Relaxed structures from a DFT study of a Ge dangling bond (backed by three Ge) near the interface of HfO2 on Ge(001)

They can include metastable forms and reference structures, such as a clean host or a free molecule. Learned potentials proposed many of the starting structures, and made any amorphous part.

A reaction's end (Ge88H4Hf37O86), relaxed in r2SCAN:
215
Lattice="11.3521 0 0 0 11.3521 0 -0.0988 -0.4446 27.7928" pbc="T T T"
Ge 5.281 3.133 0.225
Ge 0.298 2.466 0.507
Ge 5.865 7.948 0.508
Ge 11.126 8.787 0.46
Ge 2.709 0.163 0.586
Ge 3.434 4.923 0.581
Ge 8.16 5.538 0.581
Ge 8.808 11.271 0.701
Ge 9.841 7.05 1.691
Ge 7.074 9.797 1.72
Ge 4.295 1.521 1.856
Ge 1.49 4.152 1.874
Ge 4.197 6.861 1.93
Ge 1.344 9.958 1.935
Ge 6.846 4.038 1.967
Ge 10.083 1.382 2.106
Ge 11.312 5.623 3.147
Ge 2.801 8.437 3.235
Ge 5.646 11.271 3.161
Ge 8.474 2.787 3.326
Ge 8.492 8.434 3.251
Ge 2.789 2.707 3.389
Ge 5.659 5.593 3.436
Ge 0.041 11.262 3.523
Ge 1.374 7.001 4.647
Ge 7.078 1.274 4.674
Ge 9.921 4.238 4.692
Ge 4.25 9.866 4.661
Ge 4.209 4.153 4.777
Ge 7.091 7.052 4.755
Ge 9.877 9.814 4.763
Ge 1.442 1.351 4.884
Ge 8.47 -0.095 6.149
Ge 5.669 2.712 6.118
Ge 2.783 5.602 6.12
Ge 11.327 8.388 6.124
Ge 5.65 8.466 6.139
Ge 11.316 2.804 6.174
Ge 8.512 5.634 6.156
Ge 2.874 11.243 6.196
Ge 7.078 4.163 7.529
Ge 4.203 7.023 7.536
Ge 1.395 9.809 7.546
Ge 4.29 1.327 7.603
Ge 9.885 1.346 7.56
Ge 1.404 4.211 7.59
Ge 9.93 7.016 7.607
Ge 7.076 9.859 7.588
Ge -0.031 -0.107 8.943
Ge 5.628 5.582 8.932
Ge 5.689 -0.09 9.027
Ge 2.845 2.771 8.979
Ge 8.495 2.785 8.987
Ge -0.01 5.601 9.021
Ge 2.785 8.403 8.992
Ge 8.518 8.465 9.01
Ge 1.394 1.318 10.325
Ge 7.058 7.003 10.329
Ge 7.108 1.355 10.418
Ge 4.235 4.205 10.438
Ge 9.952 4.164 10.426
Ge 4.22 9.825 10.372
Ge 1.358 7.029 10.472
Ge 9.944 9.878 10.479
Ge 2.795 -0.086 11.739
Ge 0.021 2.678 11.811
Ge 5.68 2.758 11.826
Ge 8.519 5.656 11.751
Ge 5.618 8.373 11.755
Ge 8.571 0.021 11.881
Ge 2.735 5.569 11.871
Ge -0.009 8.459 11.967
Ge 7.042 9.899 13.067
Ge 4.153 1.359 13.162
Ge 7.28 4.082 13.155
Ge 4.183 6.97 13.237
Ge 1.317 4.138 13.301
Ge 9.886 6.992 13.348
Ge 1.478 9.924 13.323
Ge 10.037 1.345 13.419
Ge 5.883 5.632 14.308
Ge 5.493 -0.19 14.43
Ge 10.813 5.094 14.547
Ge 8.18 8.352 14.542
Ge 9.124 3.283 14.635
Ge 3.165 8.726 14.627
Ge 2.618 2.543 14.674
O 6.755 7.211 14.716
Ge 0.267 0.08 14.882
O 4.366 9.992 15.238
O 1.478 1.338 15.522
H 6.301 0.47 15.566
O 5.82 5.194 16.029
H 11.262 5.362 15.97
O 3.51 2.85 16.131
O 2.55 8.461 16.231
O 7.983 8.799 16.258
O 10.885 10.777 16.309
O 8.732 2.999 16.356
O 2.969 5.638 16.36
O 8.435 5.917 16.692
Hf 6.553 7.106 16.864
O -0.042 7.908 17.038
O 4.93 8.059 17.198
O 4.299 0.531 17.323
Hf 1.794 6.9 17.434
O 8.044 0.497 17.473
O 5.755 3.025 17.506
Hf 7.474 4.173 17.478
Hf 3.96 4.416 17.545
Hf 3.982 9.802 17.55
O 2.051 10.658 17.547
Hf 2.402 1.326 17.695
Hf 6.173 1.099 17.948
O 0.223 5.65 17.95
Hf 0.22 9.714 18.018
O 2.185 3.344 18.123
Hf 8.143 9.821 18.14
Hf 9.787 6.726 18.226
O 6.084 10.269 18.206
O 5.8 5.62 18.376
Hf 9.698 1.565 18.483
O 7.59 7.694 18.534
O 0.477 1.238 18.563
O 9.848 10.904 18.778
O 2.786 5.691 18.897
O 1.845 8.34 18.888
O 9.835 8.631 18.897
O 7.997 2.695 18.995
O 10.414 3.479 18.99
O 8.283 5.235 18.992
Hf 0.864 4.26 19.299
O 3.939 9.889 19.566
O 2.868 1.14 19.742
O 5.727 0.972 19.849
O 4.231 3.772 19.894
Hf 6.75 6.424 19.947
O 0.535 10.224 20.054
O 7.756 10.202 20.12
O 10.187 6.132 20.199
Hf 9.01 3.993 20.495
O 5.966 8.167 20.521
Hf 0.986 0.871 20.638
O 10.049 1.351 20.587
Hf 5.743 10.248 20.553
Hf 2.407 9.115 20.734
O 1.225 2.88 20.845
Hf 4.417 2.09 20.897
Hf 3.367 5.443 20.852
Hf 9.623 10.367 20.893
O 1.21 5.448 21.009
O 3.325 7.375 21.326
O 7.799 5.401 21.354
O 5.327 5.79 21.497
O 10.418 3.879 21.93
Hf 10.979 6.763 21.928
O 9.546 8.571 21.881
O 4.187 9.575 22.022
O 2.024 10.856 21.958
O 8.037 2.993 22.125
O 0.904 8.334 22.112
O 5.45 0.348 22.22
O 10.906 -0.142 22.341
O 8.376 0.133 22.348
Hf 5.136 7.776 22.396
O 3.201 1.765 22.476
O 5.328 3.117 22.543
O 2.992 4.413 22.548
Hf 0.963 3.887 22.65
Hf 9.663 1.796 22.727
O 6.75 9.269 22.71
Hf 6.737 4.507 22.82
Hf 3.667 -0.102 23.279
O 9.535 6.439 23.34
O 6.776 6.773 23.348
O 0.348 2.026 23.417
Hf 0.628 9.885 23.429
O 0.632 5.737 23.52
Hf 8.399 8.201 23.613
Hf 6.846 -0.257 23.689
Hf 3.812 3.253 23.965
O 4.613 7.54 24.328
O 2.473 9.876 24.262
O 10.377 9.024 24.412
O 9.617 3.427 24.499
O 9.338 0.921 24.6
O 5.036 10.506 24.625
O 1.814 3.69 24.699
O 7.413 4.68 24.717
O 4.927 4.771 24.676
O 3.094 1.411 24.914
O 8.011 9.868 24.874
O 6.88 1.569 25.036
O 0.328 -0.171 25.134
Hf 9.367 5.438 25.075
Hf 1.131 1.7 25.264
Hf 6.114 6.358 25.284
Hf 1.452 5.762 25.446
O 8.151 7.078 25.455
H 6.129 1.612 25.65
Hf 3.671 8.898 25.577
Hf 9.765 10.554 25.598
O 2.178 7.569 25.677
Hf 8.721 2.385 25.897
O 11.014 5.743 26.178
O 10.892 2.292 26.648
O 5.228 7.842 26.662
O 2.635 5 26.874
H 0.365 7.984 26.948
O 8.624 0.497 27.028
O 8.689 4.164 26.989
O 3.326 10.042 27.186
O 1.522 0.981 27.535
O 6.728 6.085 27.581
O 9.898 9.692 27.587

A reaction's end (Ge88H4Hf37O86), relaxed in r2SCAN:
215
Lattice="11.3521 0 0 0 11.3521 0 -0.0988 -0.4446 27.7928" pbc="T T T"
Ge 5.291 3.117 0.225
Ge 11.067 8.822 0.445
Ge 0.362 2.494 0.5
Ge 8.113 5.495 0.542
Ge 5.838 7.966 0.527
Ge 2.717 0.115 0.598
Ge 3.431 4.914 0.638
Ge 8.733 11.336 0.685
Ge 9.811 7.03 1.649
Ge 7.059 9.808 1.732
Ge 4.298 1.498 1.854
Ge 1.502 4.141 1.921
Ge 1.321 9.944 1.931
Ge 6.828 4.027 1.987
Ge 4.185 6.871 1.951
Ge 10.076 1.423 2.056
Ge 11.3 5.633 3.139
Ge 2.777 8.435 3.247
Ge 8.488 8.426 3.234
Ge 5.641 11.27 3.179
Ge 8.478 2.795 3.325
Ge 2.811 2.694 3.405
Ge 5.661 5.604 3.446
Ge 0.013 11.281 3.489
Ge 7.084 1.278 4.675
Ge 9.917 4.246 4.692
Ge 1.362 6.996 4.653
Ge 9.873 9.817 4.744
Ge 4.236 9.867 4.664
Ge 4.219 4.152 4.786
Ge 7.09 7.063 4.759
Ge 1.427 1.347 4.872
Ge 8.471 -0.097 6.143
Ge 5.679 2.715 6.123
Ge 2.781 5.598 6.119
Ge 11.322 8.397 6.118
Ge 5.643 8.471 6.14
Ge 11.313 2.809 6.168
Ge 8.512 5.642 6.156
Ge 2.861 11.246 6.193
Ge 7.083 4.168 7.532
Ge 4.2 7.024 7.533
Ge 1.393 9.809 7.546
Ge 4.287 1.33 7.596
Ge 9.886 1.347 7.554
Ge 1.403 4.21 7.587
Ge 9.93 7.024 7.604
Ge 7.072 9.865 7.584
Ge -0.029 -0.103 8.94
Ge 5.629 5.586 8.928
Ge 5.684 -0.087 9.023
Ge 2.845 2.772 8.975
Ge 8.5 2.788 8.984
Ge -0.007 5.606 9.016
Ge 2.785 8.405 8.991
Ge 8.518 8.473 9.004
Ge 1.401 1.317 10.323
Ge 7.058 7.013 10.319
Ge 7.108 1.359 10.41
Ge 4.234 4.209 10.431
Ge 9.961 4.166 10.421
Ge 4.217 9.829 10.373
Ge 1.362 7.032 10.472
Ge 9.947 9.882 10.474
Ge 2.796 -0.083 11.749
Ge 8.526 5.669 11.73
Ge 0.031 2.675 11.808
Ge 5.675 2.76 11.813
Ge 5.621 8.379 11.751
Ge 8.575 0.026 11.871
Ge 2.741 5.571 11.871
Ge -0.003 8.466 11.964
Ge 7.284 4.089 13.114
Ge 7.046 9.909 13.057
Ge 4.159 1.365 13.167
Ge 4.191 6.974 13.236
Ge 1.325 4.135 13.299
Ge 9.891 6.997 13.336
Ge 1.479 9.925 13.339
Ge 10.046 1.339 13.413
Ge 5.903 5.633 14.288
Ge 5.508 -0.179 14.432
Ge 10.812 5.093 14.525
Ge 8.188 8.365 14.528
Ge 9.119 3.289 14.586
Ge 3.184 8.736 14.633
Ge 2.62 2.54 14.687
O 6.762 7.222 14.692
Ge 0.265 0.079 14.907
O 4.381 10.005 15.243
O 1.481 1.335 15.54
H 6.313 0.48 15.569
O 5.871 5.186 16.008
H 11.262 5.347 15.951
O 3.508 2.836 16.151
O 2.589 8.456 16.24
O 7.98 8.815 16.242
O 8.704 3.011 16.295
O 10.889 10.788 16.347
O 3.023 5.627 16.381
O 8.472 5.942 16.655
Hf 6.572 7.111 16.838
O 0.021 7.896 17.015
O 4.955 8.061 17.199
O 4.324 0.541 17.352
Hf 7.486 4.177 17.441
Hf 1.843 6.897 17.439
O 8.076 0.489 17.485
O 5.768 3.023 17.508
Hf 3.985 4.395 17.57
Hf 4.015 9.807 17.563
O 2.079 10.648 17.555
Hf 2.428 1.315 17.71
O 0.274 5.627 17.909
Hf 6.209 1.106 17.972
Hf 0.242 9.701 18.037
Hf 8.162 9.811 18.144
O 2.215 3.325 18.163
Hf 9.839 6.705 18.161
O 6.097 10.278 18.214
O 5.822 5.611 18.357
Hf 9.725 1.542 18.5
O 7.586 7.708 18.513
O 0.5 1.196 18.582
O 9.846 8.604 18.809
O 9.849 10.888 18.845
O 8.034 2.706 18.95
O 8.32 5.248 18.939
O 2.81 5.667 18.929
O 1.858 8.319 18.906
O 10.47 3.461 18.963
Hf 0.902 4.285 19.312
O 3.938 9.882 19.581
O 2.894 1.14 19.78
O 5.758 0.978 19.875
O 4.274 3.753 19.929
Hf 6.772 6.447 19.909
O 0.56 10.2 20.068
O 7.749 10.176 20.13
O 10.269 6.105 20.152
Hf 9.081 4.035 20.433
O 5.935 8.155 20.497
Hf 0.983 0.852 20.641
O 10.059 1.369 20.603
Hf 5.742 10.237 20.572
Hf 2.407 9.086 20.755
Hf 4.431 2.07 20.929
O 1.227 2.866 20.86
Hf 3.402 5.414 20.894
O 1.257 5.43 21.042
Hf 9.579 10.411 20.95
O 7.896 5.494 21.3
O 3.348 7.345 21.345
O 5.385 5.768 21.491
O 10.435 3.958 21.939
Hf 10.963 6.714 21.944
O 9.539 8.572 21.887
O 8.034 3.023 21.966
O 4.168 9.551 22.037
O 2.008 10.84 21.979
O 0.883 8.297 22.129
O 5.403 0.347 22.225
O 10.9 -0.12 22.37
O 8.355 0.162 22.366
Hf 5.162 7.775 22.4
O 3.2 1.761 22.513
O 5.33 3.197 22.629
O 3.04 4.394 22.61
Hf 1 3.877 22.653
Hf 6.822 4.519 22.696
O 6.741 9.258 22.669
Hf 9.62 1.844 22.761
Hf 3.628 -0.147 23.299
O 9.523 6.418 23.387
O 6.779 6.771 23.355
Hf 0.586 9.862 23.438
O 0.276 2.089 23.469
O 0.65 5.719 23.531
Hf 8.387 8.208 23.604
Hf 6.787 -0.207 23.729
Hf 3.807 3.125 24.02
O 4.59 7.454 24.33
O 2.423 9.84 24.279
O 9.332 3.395 24.407
O 10.325 9.033 24.424
O 9.308 0.95 24.645
O 4.989 10.399 24.607
O 1.859 3.671 24.723
O 7.155 4.655 24.68
O 6.715 1.586 24.759
O 3.071 1.358 24.926
O 7.966 9.867 24.866
O 0.287 -0.182 25.143
Hf 9.267 5.352 25.106
O 4.637 4.719 25.227
Hf 1.084 1.684 25.295
Hf 6.117 6.391 25.317
Hf 1.382 5.729 25.454
O 8.098 7.037 25.483
Hf 3.644 8.858 25.571
Hf 9.712 10.581 25.602
Hf 8.227 2.315 25.728
O 2.143 7.514 25.665
H 3.907 4.894 25.896
O 10.926 5.695 26.145
O 11.087 2.443 26.654
O 5.213 7.852 26.669
O 8.534 4.141 26.89
O 2.662 5.023 26.896
H 0.269 8.028 26.91
O 8.484 0.539 26.995
O 3.304 9.978 27.189
O 1.535 0.918 27.564
O 6.681 6.091 27.603
O 9.84 9.751 27.589

A reaction's end (Ge88H4Hf37O86), relaxed in r2SCAN:
215
Lattice="11.3521 0 0 0 11.3521 0 -0.0988 -0.4446 27.7928" pbc="T T T"
Ge 11.074 8.848 0.402
Ge 0.414 2.489 0.48
Ge 8.194 5.541 0.519
Ge 5.887 7.973 0.49
Ge 8.745 0.037 0.65
Ge 2.712 0.067 0.596
Ge 5.153 3.257 0.666
Ge 3.344 5.033 0.668
Ge 9.85 7.061 1.654
Ge 7.097 9.823 1.705
Ge 4.237 1.397 1.941
Ge 1.317 9.925 1.938
Ge 10.11 1.435 2.039
Ge 1.502 4.118 1.958
Ge 6.971 4.126 2.045
Ge 4.239 6.921 1.955
Ge 11.313 5.636 3.149
Ge 8.505 8.441 3.231
Ge 5.688 11.239 3.207
Ge 2.787 8.436 3.253
Ge 8.527 2.771 3.355
Ge 2.812 2.696 3.456
Ge 5.67 5.62 3.469
Ge 0.022 11.284 3.484
Ge 7.103 1.276 4.695
Ge 9.937 4.253 4.712
Ge 1.378 6.994 4.663
Ge 9.889 9.821 4.75
Ge 4.247 9.858 4.68
Ge 4.24 4.153 4.808
Ge 7.113 7.077 4.768
Ge 1.427 1.331 4.896
Ge 5.697 2.712 6.141
Ge 2.793 5.598 6.134
Ge -0.018 8.397 6.125
Ge 11.325 2.806 6.187
Ge 8.522 5.644 6.168
Ge 5.656 8.466 6.156
Ge 2.873 11.24 6.209
Ge 8.489 11.25 6.159
Ge 7.097 4.169 7.546
Ge 4.212 7.02 7.548
Ge 4.297 1.327 7.608
Ge 9.895 1.345 7.571
Ge 1.416 4.208 7.602
Ge 9.941 7.026 7.613
Ge 1.402 9.805 7.559
Ge 7.085 9.863 7.598
Ge 5.637 5.58 8.943
Ge -0.021 -0.107 8.953
Ge 5.694 -0.09 9.034
Ge 2.855 2.769 8.988
Ge 8.508 2.784 8.999
Ge -0.001 5.604 9.025
Ge 2.792 8.4 9.002
Ge 8.527 8.469 9.017
Ge 1.405 1.317 10.333
Ge 7.067 7.008 10.332
Ge 7.114 1.356 10.423
Ge 4.241 4.204 10.446
Ge 9.965 4.165 10.432
Ge 4.225 9.824 10.379
Ge 1.365 7.029 10.481
Ge 9.952 9.879 10.487
Ge 2.8 -0.089 11.749
Ge 8.529 5.661 11.748
Ge 0.033 2.676 11.817
Ge 5.683 2.755 11.827
Ge 5.627 8.374 11.759
Ge 8.578 0.022 11.884
Ge 2.741 5.567 11.878
Ge -0.002 8.459 11.976
Ge 7.285 4.084 13.136
Ge 7.049 9.902 13.068
Ge 4.157 1.358 13.167
Ge 4.192 6.969 13.238
Ge 1.323 4.137 13.308
Ge 1.481 9.924 13.339
Ge 10.046 1.34 13.42
Ge 9.892 6.991 13.354
Ge 5.893 5.628 14.3
Ge 5.504 -0.185 14.435
Ge 10.813 5.088 14.547
Ge 8.184 8.353 14.541
Ge 9.12 3.283 14.611
Ge 3.181 8.728 14.628
Ge 2.621 2.54 14.679
O 6.758 7.212 14.699
Ge 0.265 0.078 14.906
O 4.379 9.994 15.233
O 1.479 1.338 15.526
H 6.314 0.478 15.565
O 5.838 5.184 16.014
H 11.261 5.341 15.975
O 3.536 2.847 16.115
O 2.572 8.455 16.226
O 7.982 8.802 16.25
O 8.706 2.997 16.317
O 10.875 10.791 16.335
O 2.986 5.631 16.353
O 8.449 5.92 16.667
Hf 6.559 7.102 16.854
O -0.009 7.907 17.016
O 4.938 8.053 17.189
O 4.304 0.53 17.33
Hf 1.812 6.899 17.427
O 8.061 0.486 17.482
O 5.763 3.015 17.501
Hf 7.476 4.165 17.466
Hf 3.965 4.397 17.543
O 2.06 10.641 17.534
Hf 3.998 9.798 17.56
Hf 2.404 1.304 17.715
O 0.237 5.64 17.918
Hf 6.186 1.09 17.956
Hf 0.228 9.706 18.04
O 2.179 3.327 18.099
Hf 9.805 6.71 18.189
Hf 8.149 9.81 18.151
O 6.085 10.266 18.19
O 5.811 5.61 18.36
Hf 9.712 1.544 18.5
O 7.581 7.696 18.521
O 0.477 1.201 18.57
O 9.835 8.612 18.836
O 9.838 10.891 18.84
O 2.784 5.671 18.89
O 1.85 8.325 18.893
O 8.014 2.697 18.974
O 10.437 3.469 18.964
O 8.298 5.241 18.966
Hf 0.882 4.265 19.287
O 3.934 9.881 19.575
O 2.865 1.119 19.748
O 5.735 0.961 19.855
O 4.23 3.754 19.859
Hf 6.758 6.427 19.93
O 0.567 10.212 20.061
O 7.732 10.174 20.127
O 10.213 6.131 20.173
Hf 9.046 4.014 20.465
O 5.945 8.154 20.508
O 10.06 1.37 20.601
Hf 5.728 10.232 20.575
Hf 0.978 0.856 20.659
O 1.24 2.875 20.821
Hf 3.388 5.429 20.845
Hf 2.403 9.097 20.752
Hf 4.414 2.081 20.888
O 1.231 5.445 21.008
Hf 9.566 10.392 20.953
O 7.83 5.427 21.334
O 3.333 7.354 21.329
O 5.351 5.775 21.474
O 10.443 3.923 21.91
Hf 10.97 6.745 21.929
O 9.532 8.575 21.899
O 4.166 9.545 22.04
O 2.01 10.841 21.986
O 8.051 3.007 22.054
O 0.89 8.32 22.134
O 5.426 0.32 22.217
O 10.897 -0.134 22.361
O 8.362 0.138 22.352
Hf 5.154 7.757 22.401
O 3.208 1.748 22.473
O 5.334 3.141 22.489
O 3.034 4.393 22.533
Hf 1.007 3.893 22.623
Hf 9.664 1.836 22.733
O 6.743 9.216 22.718
Hf 6.763 4.49 22.768
Hf 3.645 -0.123 23.293
O 0.351 2.05 23.384
O 9.532 6.439 23.351
O 6.765 6.695 23.375
Hf 0.597 9.879 23.45
O 0.636 5.726 23.522
Hf 8.378 8.204 23.638
Hf 6.806 -0.184 23.729
Hf 3.856 3.203 23.97
O 4.596 7.487 24.329
O 2.433 9.874 24.304
O 9.558 3.406 24.422
O 10.327 9.061 24.434
O 9.275 0.98 24.607
O 5.002 10.427 24.617
O 6.709 1.631 24.733
O 1.868 3.693 24.663
O 7.389 4.535 24.729
O 4.892 4.726 24.768
O 3.109 1.397 24.917
O 7.968 9.885 24.887
O 0.286 -0.138 25.132
Hf 9.379 5.384 25.06
Hf 1.134 1.724 25.231
Hf 6.083 6.306 25.29
Hf 1.453 5.734 25.438
O 8.128 6.999 25.464
Hf 8.247 2.454 25.62
Hf 3.681 8.879 25.555
Hf 9.71 10.635 25.583
O 2.182 7.531 25.686
O 11.005 5.743 26.164
O 11.192 2.476 26.647
O 5.239 7.816 26.647
O 2.609 4.955 26.908
H 0.294 8.057 26.876
O 8.498 0.6 26.98
H 5.53 2.422 27.045
O 8.636 4.12 26.95
O 3.393 9.952 27.239
O 1.574 0.888 27.583
O 6.701 6.06 27.609
O 9.854 9.786 27.579

A reaction's end (Ge88H4Hf37O86), relaxed in r2SCAN:
215
Lattice="11.3521 0 0 0 11.3521 0 -0.0988 -0.4446 27.7928" pbc="T T T"
Ge 5.317 3.143 0.248
Ge 11.037 8.867 0.403
Ge 0.391 2.54 0.531
Ge 8.145 5.522 0.547
Ge 5.86 7.972 0.526
Ge 2.729 0.145 0.627
Ge 3.465 4.924 0.615
Ge 8.704 0.061 0.654
Ge 9.819 7.068 1.65
Ge 7.069 9.84 1.719
Ge 4.31 1.528 1.88
Ge 1.54 4.183 1.941
Ge 4.198 6.881 1.942
Ge 1.319 9.943 1.904
Ge 10.078 1.453 2.045
Ge 6.855 4.06 1.993
Ge 11.31 5.659 3.138
Ge 2.783 8.445 3.235
Ge 8.491 8.456 3.231
Ge 5.651 11.284 3.184
Ge 8.49 2.814 3.332
Ge 2.818 2.718 3.427
Ge 5.663 5.617 3.448
Ge 0.019 -0.055 3.464
Ge 7.093 1.293 4.678
Ge 9.925 4.268 4.693
Ge 1.369 7.015 4.655
Ge 9.885 9.837 4.738
Ge 4.236 9.88 4.66
Ge 4.23 4.17 4.8
Ge 7.095 7.08 4.753
Ge 1.428 1.353 4.867
Ge 8.48 -0.084 6.143
Ge 5.687 2.726 6.129
Ge 2.785 5.614 6.125
Ge 11.326 8.413 6.118
Ge 5.644 8.481 6.137
Ge 2.861 -0.098 6.192
Ge 11.317 2.818 6.165
Ge 8.514 5.658 6.156
Ge 7.089 4.18 7.535
Ge 4.205 7.035 7.538
Ge 4.288 1.338 7.595
Ge 9.889 1.359 7.557
Ge 1.407 4.218 7.587
Ge 9.933 7.036 7.603
Ge 1.395 9.819 7.55
Ge 7.077 9.873 7.581
Ge -0.029 -0.095 8.943
Ge 5.63 5.592 8.933
Ge 5.687 -0.081 9.02
Ge 2.846 2.778 8.976
Ge 8.502 2.796 8.988
Ge -0.009 5.612 9.015
Ge 2.785 8.411 8.994
Ge 8.517 8.478 9.007
Ge 1.399 1.325 10.325
Ge 7.061 7.013 10.326
Ge 7.108 1.364 10.412
Ge 4.236 4.211 10.436
Ge 9.96 4.172 10.425
Ge 4.222 9.833 10.37
Ge 1.36 7.033 10.471
Ge 9.944 9.887 10.476
Ge 2.796 -0.082 11.742
Ge 8.522 5.663 11.744
Ge 0.028 2.681 11.813
Ge 5.678 2.761 11.821
Ge 5.619 8.38 11.752
Ge 8.57 0.029 11.876
Ge 2.735 5.569 11.871
Ge -0.008 8.464 11.963
Ge 7.283 4.083 13.14
Ge 7.042 9.906 13.061
Ge 4.155 1.36 13.164
Ge 4.187 6.971 13.231
Ge 1.32 4.138 13.307
Ge 9.889 6.996 13.344
Ge 1.48 9.923 13.326
Ge 10.04 1.343 13.416
Ge 5.886 5.627 14.299
Ge 5.496 -0.189 14.432
Ge 10.811 5.096 14.542
Ge 8.178 8.355 14.53
Ge 9.125 3.285 14.62
Ge 3.172 8.724 14.626
Ge 2.615 2.533 14.681
O 6.759 7.207 14.702
Ge 0.261 0.069 14.89
O 4.374 9.987 15.239
O 1.476 1.324 15.532
H 6.301 0.47 15.57
O 5.836 5.188 16.02
H 11.258 5.358 15.967
O 3.509 2.824 16.142
O 2.571 8.444 16.233
O 7.972 8.803 16.244
O 8.729 2.997 16.336
O 10.882 10.756 16.316
O 2.99 5.608 16.361
O 8.456 5.916 16.679
Hf 6.563 7.098 16.849
O -0.009 7.876 17.018
O 4.939 8.041 17.204
O 4.299 0.518 17.331
Hf 1.822 6.876 17.43
O 8.046 0.49 17.482
O 5.768 3.014 17.49
Hf 7.487 4.166 17.473
Hf 3.976 4.386 17.552
Hf 3.99 9.785 17.555
O 2.056 10.633 17.553
Hf 2.407 1.302 17.698
Hf 6.173 1.093 17.95
O 0.258 5.621 17.946
Hf 0.22 9.684 18.02
O 2.194 3.315 18.139
Hf 8.152 9.807 18.134
Hf 9.822 6.697 18.197
O 6.081 10.262 18.216
O 5.828 5.594 18.371
Hf 9.699 1.549 18.492
O 7.586 7.694 18.518
O 0.478 1.197 18.561
O 9.836 8.603 18.832
O 9.84 10.887 18.805
O 2.813 5.669 18.902
O 1.838 8.305 18.898
O 8.021 2.709 18.982
O 10.454 3.459 18.984
O 8.321 5.242 18.975
Hf 0.894 4.249 19.317
O 3.926 9.86 19.57
O 5.716 0.985 19.848
O 2.865 1.108 19.763
O 4.239 3.732 19.883
Hf 6.778 6.426 19.926
O 0.52 10.175 20.061
O 7.75 10.167 20.114
O 10.247 6.114 20.194
Hf 9.068 4.02 20.479
O 5.954 8.149 20.502
Hf 5.747 10.224 20.536
Hf 0.953 0.826 20.613
O 10.053 1.357 20.583
Hf 2.391 9.067 20.74
Hf 4.39 2.061 20.913
O 1.258 2.829 20.87
Hf 3.41 5.419 20.857
Hf 9.586 10.381 20.93
O 1.265 5.412 21.031
O 7.86 5.447 21.343
O 3.342 7.343 21.345
O 5.374 5.775 21.484
O 10.469 3.905 21.932
O 9.55 8.576 21.902
O 2.012 10.824 21.942
Hf 11.002 6.712 21.961
O 4.178 9.53 22.014
O 8.059 3.019 22.055
O 5.453 0.303 22.178
O 0.895 8.313 22.163
O 8.373 0.133 22.321
O 10.915 -0.098 22.352
Hf 5.185 7.754 22.403
O 5.359 3.155 22.476
O 3.069 4.362 22.548
O 3.249 1.715 22.617
Hf 9.651 1.842 22.749
Hf 1.04 3.849 22.66
O 6.751 9.228 22.709
Hf 6.78 4.522 22.771
Hf 3.685 -0.21 23.212
O 9.571 6.43 23.386
O 6.79 6.713 23.378
O 0.297 2.077 23.497
O 0.694 5.684 23.534
Hf 0.586 9.898 23.45
Hf 8.399 8.206 23.633
Hf 6.848 -0.158 23.711
Hf 3.955 3.244 23.989
O 4.632 7.548 24.336
O 2.422 9.901 24.302
O 10.319 9.093 24.434
O 9.495 3.388 24.451
O 9.123 0.966 24.587
O 4.997 10.467 24.613
O 6.588 1.676 24.687
O 1.947 3.613 24.69
O 7.36 4.553 24.746
O 4.898 4.809 24.724
O 7.945 9.871 24.884
O 0.243 -0.099 25.146
O 3.205 1.342 25.121
Hf 9.377 5.367 25.11
Hf 1.06 1.754 25.334
Hf 6.108 6.363 25.32
Hf 1.496 5.732 25.462
O 8.143 7.011 25.469
Hf 8.123 2.48 25.628
Hf 3.674 8.898 25.577
Hf 9.665 10.655 25.594
O 2.197 7.545 25.701
H 3.69 0.864 25.812
O 11.038 5.716 26.156
O 11.137 2.494 26.671
O 5.213 7.854 26.677
O 8.621 4.151 26.942
O 2.626 4.965 26.912
H 0.211 8.069 26.857
O 8.447 0.614 26.969
O 3.371 10.148 27.132
O 1.56 0.959 27.586
O 6.693 6.091 27.593
O 9.817 9.813 27.574
